Formula, Space group, Functional, Remark, Result
the reaction CH3C(O)NCH* + O* → CH3C(O)NC* + OH* on Ir(111), -, rev-vdW-DF2, not checked against measurements, "reaction energy relative to isolated adsorbed species, without coadsorbate interactions 0.00 eV"
Al4Ca, "I4/mmm, tetragonal", PBEsol + defect scattering theory, not checked against measurements, "residual resistivity per at.% excess Al in the dilute limit, with Al_Ca antisite defects 8.56 μΩ cm"